1. a-In-Zn-O (cation ratio In:Zn = 2:1), In atom (with a share of the trapped electrons; neighbours O at 2.10, 2.15 and 2.28 Å; H at 1.95 Å; nearest metal In at 2.89 Å; 1.83 Å from the defect) at an O vacancy with one H 3.3 Å away (charge -1; as H on metal; the missing O was bonded to 3 In and 1 Zn; the metals nearest to the vacant site are In at 1.8 Å, In at 1.9 Å, In at 2.0 Å, In at 3.4 Å and In at 3.5 Å): LAK ΔSCF on r2SCAN geometries (remark: not checked against measurements; a learned potential made the glass; metals trap two of the electrons, and in HSE06 such forms are almost never as stable as charge +1; without the cell's charged background, about 0.2 eV higher per unit of positive charge) core-level In 3d binding-energy shift (relative to its element's mean in the defect-free film) -0.04 eV
2. amorphous InGaZnO_x (In/Ga/Zn molar ratio 10/1/1), In atom (neighbours O at 2.12, 2.13, 2.13 and 2.15 Å; H at 1.95 Å; nearest metal In at 3.33 Å; 1.95 Å from the defect) at an O vacancy holding one H (charge +1; as H on metal; the missing O was bonded to 4 In; nearest metals In at 2.1 Å, In at 2.1 Å, In at 2.5 Å, In at 2.9 Å and Zn at 3.7 Å): HSE06 ΔSCF on r2SCAN geometries (remark: not checked against measurements; a learned potential made the glass; without the cell's charged background, about 0.2 eV higher per unit of positive charge) core-level In 3d binding-energy shift (relative to its element's mean in the defect-free film) 0.48 eV
3. amorphous In-Ga-Zn oxide (In:Ga:Zn = 4:1:1), In atom (with a share of the trapped electrons; neighbours O at 2.13, 2.15 and 2.23 Å; nearest metal In at 2.89 Å; 2.62 Å from the defect) at interstitial H (charge -1; as a hydroxyl; nearest metals In at 2.6 Å, In at 2.7 Å, In at 2.7 Å, In at 2.7 Å and In at 2.7 Å): r2SCAN ΔSCF (remark: not checked against measurements; a learned potential made the glass; the structure isn't a minimum in HSE06; it may ionize in a larger cell; metals trap two of the electrons, and in HSE06 such forms are almost never as stable as charge +1; without the cell's charged background, about 0.2 eV higher per unit of positive charge) core-level In 3d binding-energy shift (relative to its element's mean in the defect-free film) -0.01 eV
4. In₂O₃ in the amorphous phase, nearest metal to an H on metal at an O vacancy holding one H (charge -1; with two electrons trapped on metals): HSE06 ΔSCF on r2SCAN geometries (remark: not checked against measurements; a learned potential made the glass; without the cell's charged background, about 0.2 eV higher per unit of positive charge; most sites may ionize in a larger cell; some sites aren't minima in HSE06; some sites include a lasting rearrangement of the glass; most sites are probably less stable than at charge +1) core-level In 3d binding-energy shift (relative to its element's mean in the defect-free film, mean over 9 sites where that is In) -0.10 eV, core-level In 3d binding-energy shift (relative to its element's mean in the defect-free film, lowest of 9 sites where that is In) -0.44 eV, core-level In 3d binding-energy shift (relative to its element's mean in the defect-free film, highest of 9 sites where that is In) 0.21 eV, core-level In 3d binding-energy shift (relative to its element's mean in the defect-free film, mean over the 4 sites where it's bonded to 4 O and 1 H) 0.02 eV, core-level In 3d binding-energy shift (relative to its element's mean in the defect-free film, mean over the 4 sites where it's bonded to 5 O and 1 H) -0.22 eV
5. amorphous In-Ga oxide (In:Ga = 3:1), In atom (neighbours O at 2.12, 2.12, 2.14, 2.14 and 2.18 Å; nearest metal Ga at 3.27 Å; 2.84 Å from the defect) at interstitial H (charge +1; as a hydroxyl; nearest metals In at 2.4 Å, In at 2.6 Å, Ga at 2.8 Å, In at 2.8 Å and In at 3.0 Å): r2SCAN ΔSCF (remark: not checked against measurements; a learned potential made the glass; includes a lasting rearrangement of the glass; without the cell's charged background, about 0.2 eV higher per unit of positive charge) core-level In 3d binding-energy shift (relative to its element's mean in the defect-free film) 0.01 eV
6. a-Al₂O₃ on a-In₃GaZn₂O₈, In atom (bonded to 4 O at 2.06 to 2.22 Å and 1 N at 2.16 Å; bonded to the added N; 6.4 Å into the amorphous In3GaZn2O8 from the interface) at an O vacancy with added N (charge -1; 6.8 Å into the amorphous In3GaZn2O8 from the interface) in a stack: PBEsol ΔSCF on HSE06 geometries (remark: atoms' shifts narrowly missed their lab check; one small model of the interface; includes a wider rearrangement of the stack) core-level In 3d binding-energy shift (relative to the same atom without the defect) -0.22 eV, initial-state part of the In 3d shift (relative to the same atom without the defect) -0.11 eV, final-state (screening) part of the In 3d shift (relative to the same atom without the defect) -0.11 eV
7. a-In-Ga-O (cation ratio In:Ga = 1:2), In atom (with a share of the trapped electrons; neighbours O at 2.11, 2.13, 2.16 and 2.30 Å; nearest metal In at 2.77 Å; 2.87 Å from the defect) at interstitial H (charge -1; as a hydroxyl; nearest metals Ga at 2.4 Å, Ga at 2.4 Å, Ga at 2.5 Å, Ga at 2.7 Å and In at 2.9 Å): HSE06 ΔSCF on r2SCAN geometries (remark: not checked against measurements; a learned potential made the glass; metals trap two of the electrons, and in HSE06 such forms are almost never as stable as charge +1; includes a lasting rearrangement of the glass; without the cell's charged background, about 0.2 eV higher per unit of positive charge) core-level In 3d binding-energy shift (relative to its element's mean in the defect-free film) -0.30 eV
8. amorphous In-Ga-Zn oxide (In:Ga:Zn = 2:3:1), nearest metal to an H on metal at interstitial H (charge -1): LAK ΔSCF on r2SCAN geometries (remark: not checked against measurements; a learned potential made the glass; without the cell's charged background, about 0.2 eV higher per unit of positive charge; some sites aren't minima in HSE06; some sites include a lasting rearrangement of the glass; most sites probably have a lower form) core-level In 3d binding-energy shift (relative to its element's mean in the defect-free film, mean over 11 sites where that is In) -0.09 eV, core-level In 3d binding-energy shift (relative to its element's mean in the defect-free film, lowest of 11 sites where that is In) -0.59 eV, core-level In 3d binding-energy shift (relative to its element's mean in the defect-free film, highest of 11 sites where that is In) 0.66 eV, core-level In 3d binding-energy shift (relative to its element's mean in the defect-free film, mean over the 5 sites where it's bonded to 4 O and 1 H) -0.02 eV, core-level In 3d binding-energy shift (relative to its element's mean in the defect-free film, mean over the 6 sites where it's bonded to 5 O and 1 H) -0.14 eV
9. cubic InP (F4̄3m, #216), In_P center, charge -2, atom: In with 4 In at 2.61 to 2.62 Å, part of the defect: HSE06 ΔSCF on r2SCAN geometries (remark: such values missed their lab check, which had only other elements; one k-point can split like atoms by about 0.3 eV) core-level In 3d binding-energy shift (relative to the perfect crystal) -2.20 eV
10. amorphous InGaZnO_x (In/Ga/Zn molar ratio 2/1/3), In atom (with a share of the trapped electrons; neighbours O at 2.13, 2.36, 2.37 and 2.41 Å; nearest metal Zn at 3.17 Å; 2.02 Å from the defect) at an O vacancy (charge 0; the missing O was bonded to 2 In and 1 Zn; nearest metals In at 2.0 Å, Zn at 2.3 Å, In at 2.6 Å, Zn at 2.6 Å and In at 3.0 Å): HSE06 ΔSCF on r2SCAN geometries (remark: not checked against measurements; a learned potential made the glass; it may ionize in a larger cell) core-level In 3d binding-energy shift (relative to its element's mean in the defect-free film) -0.84 eV
11. amorphous In-Ga oxide (In:Ga = 1:5), random atom, defect-free: r2SCAN ΔSCF (remark: not checked against measurements; a learned potential made the glass) core-level In 3d binding-energy shift (relative to its element's mean in the defect-free film, mean over 16 sites) -0.01 eV, core-level In 3d binding-energy shift (relative to its element's mean in the defect-free film, lowest of 16 sites) -0.51 eV, core-level In 3d binding-energy shift (relative to its element's mean in the defect-free film, highest of 16 sites) 0.38 eV, scatter (1σ) of the core-level In 3d binding-energy shift (over 16 sites) 0.25 eV, core-level In 3d binding-energy shift (relative to its element's mean in the defect-free film, mean over the 5 sites where it's bonded to 5 O) 0.12 eV, core-level In 3d binding-energy shift (relative to its element's mean in the defect-free film, mean over the 11 sites where it's bonded to 6 O) -0.07 eV
12. amorphous InGaZnO_x (In/Ga/Zn molar ratio 3/2/1), In atom (with a share of the trapped electrons; neighbours O at 2.14, 2.15, 2.18, 2.24 and 2.39 Å; nearest metal In at 3.11 Å; 1.97 Å from the defect) at an O vacancy with one H 2.8 Å away (charge -1; as H on metal; the missing O was bonded to 4 In; the metals nearest to the vacant site are In at 1.7 Å, In at 2.0 Å, In at 2.2 Å, In at 2.4 Å and Ga at 3.4 Å): HSE06 ΔSCF on r2SCAN geometries (remark: not checked against measurements; a learned potential made the glass; it may ionize in a larger cell; metals trap two of the electrons, and in HSE06 such forms are almost never as stable as charge +1; without the cell's charged background, about 0.2 eV higher per unit of positive charge) core-level In 3d binding-energy shift (relative to its element's mean in the defect-free film) -0.37 eV